| Compound | System | Functional | Remark | Result |
|---|---|---|---|---|
| O_i near the a-HfO₂/a-InGa₃Zn₂O₈ interface | 2.5 Å into the amorphous HfO2 from interface 1, bonded to 2 Hf + 1 O at charge +2, bonded to 3 Hf + 1 Zn at charge -2 | r²SCAN | one site in one model; a metastable level in HSE06; the glass itself may hold the carrier; includes a wider rearrangement of the stack; the defect moves or rebonds away from this site; the same calculation in HSE06 missed its lab check | transition level above valence band of amorphous InGa3Zn2O8 (-1/-2) 1.29 eV |
| substitutional carbon (C_O) with additional hydrogen near the a-Al₂O₃/a-InGa₃Zn₂O₈ heterointerface | 1.0 Å into the amorphous InGa3Zn2O8 from interface 1 | HISS | one site in one model; one charge is only metastable; the passivant doesn't stay bonded at the defect; includes a wider rearrangement of the stack; an unsure charge correction; its depth differs with its charge; the same calculation in HSE06 missed its lab check | transition level above valence band of amorphous InGa3Zn2O8 (+7/+6) 5.28 eV |